First-principles data

According to r2SCAN+rVV10//rev-vdW-DF2, the reaction cyclo[CH2CH2CH2CHCHCH]* → chd* + H* on Ru(10-11) (chd: 1,3-cyclohexadiene) (remark: the same calculation in rev-vdW-DF2 missed its lab check) has an activation energy from the adsorbed reactant of 0.04 eV.

According to B2GP-PLYP-D3(BJ)//ωB97X-D3(BJ), the gas-phase ion-pair formation e⁻ + HfCl2(OMe)2 → HfCl(OMe)2⁺ + Cl⁻ + e⁻ (remark: not checked against measurements) has a 0 K thermochemical threshold energy of 8.31 eV.

At the HSE06 on r2SCAN+rVV10 geometries level, 6.25 cat.% Y + 6.25 cat.% Sc co-doped tetragonal HfO2 (P42/nmc) with compensating O vacancies on 3.12% of O sites (fully relaxed, single Hf28Y2Sc2O62 SQS) (remark: not checked against measurements; the tetragonal cell is distorted, and is tetragonal only on average) shows a highest occupied energy level vs. that of the polar Pca2_1 polymorph, aligned on the anions of -0.11 eV and a CBM relative to the polar Pca21 phase's CBM, anion-aligned of 0.61 eV.

According to DFT-r2SCAN, an O vacancy holding one H (charge 0; as H on metal; the missing O was bonded to 2 In, 1 Ga and 1 Zn; nearest metals In at 1.6 Å, Ga at 2.3 Å, Zn at 2.3 Å, In at 2.4 Å and Ga at 3.4 Å) in InGaZnO4 (amorphous, quench rate = 3 K/ps) (remark: not checked against measurements; a learned potential made the glass; it may ionize in a larger cell; this form is never the stable one in HSE06) has a square root of the second central moment of the full EPR spectrum due to In, Ga and H hyperfine interactions of 744.8 mT, a second-moment width √M2 of the full In, Ga and H ESR hyperfine envelope omitting the nucleus with the largest share of M2 of 13.0 mT and a spin PR (fraction of the ~170-atom supercell) of 0.025.

According to PBE0-D3(BJ)//ωB97X-D3(BJ), gaseous N2H (name: diazenyl radical) (remark: not checked against measurements; the neutral has a lower form) has a vertical ionization potential of 9.60 eV and an adiabatic electron affinity (anion is a weakly bound complex of fragments) of 0.73 eV.

According to rev-vdW-DF2, Si-terminated NbSi2(10-12) with one Nb atom 3.3 Å below the surface replaced by P (phosphorus relaxes away from the ideal site) (remark: this method missed its lab check on pure metals; metastable, as a structure with a displaced host atom lies lower) has an E_subst for P replacing Nb, with μ(P) = E(PH3, gas) − (3/2)E(H2, gas) and μ(Nb) = E(solid Nb) per atom of 2.99 eV.

At the rev-vdW-DF2 level, the elementary step CHCHCHC* + O* → CCHCHC* + OH* on Ir(111) (remark: this method missed its lab check) shows a ΔE‡ from the separately adsorbed reactants of 1.43 eV.

At the HSE06 ΔSCF level, an O atom (bonded to 1 Si at 1.62 Å and 2 In at 2.25 to 2.32 Å; 4.1 Å from the defect's centre; 0.5 Å into the amorphous InGaZnO4 from the interface) at an O vacancy with added H (charge +1; 2.8 Å into the amorphous SiO2 from the interface) in a stack of SiO2 on InGaZnO4 (both amorphous, model 2) (remark: atoms' shifts narrowly missed their lab check; one small model of the interface; atoms move off their sites) shows an O 1s BE shift (reference: mean peak position inside the amorphous InGaZnO4, defect absent) of 1.09 eV.

At the a collision-limit estimate on CCSD(T)//PBE0-D3(BJ) with Lindemann falloff level, the gas-phase reaction BCl3 → BCl2 + Cl (remark: not checked against measurements) shows a log10 of the upper-bound rate coefficient in s⁻¹ (300 °C, 100 Pa N2 buffer gas) of -30.8.

At the HSE06 + one-dimensional multiphonon theory level, Ru on Al's site in wurtzite AlN (P63mc) (net spin 0 μB at charge +1 and 1 μB at charge 0) (remark: from an extrapolated curve; other routes probably dominate; such values missed their lab check badly, and real capture can be far faster) shows a σn(T = 300 K) for direct multiphonon capture of an electron at a defect of charge +1 of 8.3e-23 cm², a σn(T = 150 K) for direct multiphonon capture of an electron at a defect of charge +1 of 4.6e-23 cm², a σn(T = 450 K) for direct multiphonon capture of an electron at a defect of charge +1 of 3.6e-22 cm², a direct multiphonon electron capture coefficient at 300 K for the defect in charge state +1 of 1.8e-15 cm³/s and an Ea of the electron capture cross section around 300 K, defect initially in charge state +1 of 0.06 eV.

At the r2SCAN+rVV10 level, Sr-substituted m-phase HfO2 (P21/c) with a Sr cation fraction of 3.12% and a compensating O-vacancy fraction of 1.56% (in-plane lattice fixed to the polar phase's (111) plane at -2% biaxial strain, most stable orientation of this phase, one Hf31SrO63 special quasirandom structure) (remark: the monoclinic phase is strongly distorted) shows a cell volume normalized per cation site of 34.27 Å³ and a mean in-plane stress (tensile positive) of -3.3 GPa.

At the PBE0-D3(BJ)//ωB97X-D3(BJ) level, the gas-phase dissociative ionization e⁻ + F3NO → NF3⁺ + O + 2 e⁻ (remark: not checked against measurements) shows a 0 K thermochemical threshold energy of 15.28 eV.